Calculated properties

Q: What does r²SCAN give for a neutral Ni-on-B antisite in Ni2B (Fm-3m) (24-atom cell)?
A: The N(E) within ~0.4 eV of E$_F$ is 0.547 states/eV per atom.

Task: estimate the r2SCAN+rVV10 result for an Ir-on-Rh substitution (Ir$_\text{Rh}$) (12-fold site) in Rh$_3$CuGa$_4$ (C2/m) (1 in 12).
Answer: N(E) within ~0.4 eV of E$_F$ 0.288 states/eV per atom

Q: What does HISS give for a neutral missing Co atom (v$_\text{Co}$) in YCo$_2$P$_2$ (P$\bar{3}$m1) (30-atom cell)?
A: The N(E) within ~0.4 eV of E$_F$ is 0.420 states/eV per atom.

Task: estimate the HSE result for neutral antisite Y on the Zn sublattice (Y$_\text{Zn}$) in YSc$_2$Zn (P4/mmm) (32-atom cell).
Answer: N(E) within ~0.4 eV of E$_F$ 0.856 states/eV per atom

Task: estimate the r²SCAN result for neutral interstitial C (C$_\text{i}$) in Y$_6$AlSb$_2$ (P$\bar{6}$2m) (27-atom cell).
Answer: N(E) within ~0.4 eV of E$_F$ 1.077 states/eV per atom

Task: estimate the PBEsol+SOC result for NpH$_2$ (Fm$\bar{3}$m) (remark: not the ground state).
Answer: N(E) within ~0.4 eV of E$_F$ 1.404 states/eV per atom, largest atomic spin magnetic moment 3.127 Bohr magnetons and highest atom-resolved orbital moment m$_L$ in absolute value 2.879 Bohr magnetons

Task: estimate the DFT-LDA result for a substitutional Sb impurity at the W site (next to 6 Te) in V$_2$W$_2$S$_5$Te$_3$ (#156) (site fraction 1/6).
Answer: N(E) within ~0.4 eV of E$_F$ 0.574 states/eV per atom, spin polarization around the Fermi energy -6.38 %, net magnetic moment of the simulation cell (spin only) 3.106 Bohr magnetons and largest atomic spin magnetic moment 0.471 Bohr magnetons

Q: What does HSE give for Hf$_3$BSe$_3$ (P2$_1$/m)?
A: The N(E) within ~0.4 eV of E$_F$ is 0.189 states/eV per atom.

Q: What does r2SCAN+rVV10 give for a neutral missing S atom (v$_\text{S}$) (site 2 of 3) in NbW$_3$S$_3$Se$_5$ (Pm) (24-atom cell)?
A: The N(E) within ~0.4 eV of E$_F$ is 0.297 states/eV per atom.

Task: estimate the MS1 result for a W-on-Ni substitution (W$_\text{Ni}$) (site 1 of 2) in BaNi$_4$O$_8$ (R$\bar{3}$m) (25% W) (remark: doubtful: the average over energy may be far from the value at the Fermi level itself, and can even change the other way).
Answer: N(E) within ~0.4 eV of E$_F$ 0.217 states/eV per atom and spin polarization around the Fermi energy 99.89 %

Task: estimate the HSEsol result for neutral interstitial O (O$_\text{i}$) in SrScPt$_2$Zn (I$\bar{4}$m2) (25-atom cell).
Answer: N(E) within ~0.4 eV of E$_F$ 0.382 states/eV per atom

Task: estimate the HSE result for CrIrAl$_2$ (Fm$\bar{3}$m).
Answer: N(E) within ~0.4 eV of E$_F$ 0.236 states/eV per atom, spin polarization around the Fermi energy 60.53 % and largest atomic spin magnetic moment 3.436 Bohr magnetons